{"formula": "diamond cubic Si", "sg": "Fd-3m", "case": "Cu on Si's site, charge -2, spin 1/2, about Cs symmetry, nucleus: Si with 1 Cu at 2.31 Å and 3 Si at 2.34 to 2.37 Å, with the most spin", "xc": "r²SCAN on HSE06 geometries", "remark": "the isotropic part lacks core polarization", "²⁹Si isotropic hf coupling (Axx + Ayy + Azz)/3 [MHz]": -211, "axial component b of the ²⁹Si hyperfine tensor (A∥ = a + 2b) [MHz]": -24.8}